compound; symmetry; case; functional; result
ordered WS1.5Se0.5; Cm, #8; -1.5% uniaxial strain along [010]; PBE+D3(BJ); "E_strained − E_unstrained 3.102 meV/atom; applied uniaxial stress (σ > 0 for tension) -3.598 GPa"
Cd3STe2; I-4m2, #119; +1% biaxial strain in the (100) plane; Stillinger-Weber (force field); "E_strained − E_unstrained 1.681 meV/atom; average in-plane stress (σxx + σyy)/2 (tensile > 0) 0.869 GPa"
SiGeC2; P-6m2; -0.75% biaxial strain in the (10-10) plane; GFN1-xTB (tight binding); "E_strained − E_unstrained 1.029 meV/atom; average in-plane stress (σxx + σyy)/2 (tensile > 0) -1.207 GPa"
ordered Hf0.5Ti0.5O2; Pc, #7; +3.6% uniaxial strain along [010], other dimensions held; MACE-MPA-0 (machine-learned potential); "E_strained − E_unstrained 12.93 meV/atom; applied uniaxial stress (σ > 0 for tension) 10.06 GPa"
In2GaAs3; Imm2, #44; +6.75% shear strain between [001] and [100]; PBE; "E_strained − E_unstrained 14.52 meV/atom; σ_shear 2.516 GPa"
ordered Zr0.5Ti0.5O2; I-4m2, #119; +1.2% uniaxial strain along [110]; PET-OMAD-S (machine-learned potential); "E_strained − E_unstrained 0.747 meV/atom; applied uniaxial stress (σ > 0 for tension) 1.562 GPa"
CdHg2ZnS4; Cm; +4.5% shear strain between [010] and [100]; PET-MAD-S 1.6 (machine-learned potential); "E_strained − E_unstrained 2.032 meV/atom; σ_shear 0.592 GPa"
PdAuAg6; P4/mmm, #123; -0.8% biaxial strain in the (001) plane; MACE-MPA-0 (machine-learned potential); "E_strained − E_unstrained 0.662 meV/atom; average in-plane stress (σxx + σyy)/2 (tensile > 0) -0.761 GPa"